{"compound": "OH adsorbed on Si(100)-(2×1), with one OH and one H on each dimer, and every OH on the same side of the row", "system": "coverage 0.85 per nm², intact", "method": "r²SCAN+rVV10", "remark": "at best metastable, as a reacted form is lower in r2SCAN+rVV10; a bond of the surface opens", "vacuum level shift upon adsorption [eV]": -0.04, "magnitude of the net Hirshfeld spin moment on the adsorbate [μB]": 0.04}